Calculated properties

[DD-PBE0 on HSE06 geometries] wurtzite AlN, H-Ti pair (H_i–Ti_Al), charge -1, spin 1/2, about Cs symmetry, nucleus: N with 3 Al at 1.85 to 1.87 Å and 1 Ti at 2.09 Å, 2.09 Å from the atom with the most spin: isotropic ¹⁴N hfcc = -2.62 MHz, ¹⁴N anisotropic hyperfine constant b (A∥ = a + 2b) = 1.02 MHz, ¹⁴N nuclear quadrupole coupling constant = 0.62 MHz, spin density integrated over the atom's Voronoi cell = 0.020 electrons